formula & space group & system & functional & remark & result & lab value \\
\hline
Cd6Zn2Se5Te3 & P3m1 & +1.5% shear strain between [0001] and [1-100] & hybrid DFT (HSE06) & - & mean NN distance 2.632 Å; distance from selenium to the closest atom in its first coordination shell 2.468 Å; longest Se bond length in the first coordination shell 2.674 Å & - \\
K4WO5 & I4 & +2% biaxial strain in the (110) plane, other dimensions held & DFT-PBEsol & - & strain energy 2.552 meV/atom; avg. in-plane stress (+ = tension) 1.350 GPa & - \\
Co$_{8}$Al & I4/mmm & spin-polarized, FM & DFT-PBEsol & - & N(E) within ~0.4 eV of E$_{F}$ 1.078 states/eV per atom; spin polarization ratio near the Fermi energy -49.17 %; largest single-site spin moment (m$_{max}$) 1.444 μB & - \\
InGeP & P3m1 & ε$_{biax}$ = +1.5% in the (0001) plane & DFT-PBEsol & - & average volume per atom 25.1 Å^3/atom & - \\
NiGe & P213 & - & SCAN & - & N(E) within ~0.2 eV of E$_{F}$ 0.390 states/eV per atom & - \\
Pb2Cd2SnSe5 & R3m & - & DFT (r2SCAN) & doubtful: it includes the strain energy of another functional's geometry & E$_{form}$ -0.60 eV/atom & - \\
TaNb$_{2}$Ni$_{2}$Al$_{7}$ & Cm & pressure: 8 GPa & DFT-PBEsol & - & N(E) within ~0.4 eV of E$_{F}$ 0.579 states/eV per atom & - \\
β-gallium(II) selenide & - & under uniaxial strain of +0.5% in the [0001] direction & TASK & - & onset of the high-absorption region (α ≥ 10/μm) 3.864 eV; 589 nm reflectivity 19.72 %; index of refraction at 589 nm 2.598; k (589 nm) 0.000; index of refraction at 193 nm 1.833; k (193 nm) 1.863 & unstrained GaSe (phase not stated): refractive index 3 (at 514 nm) \\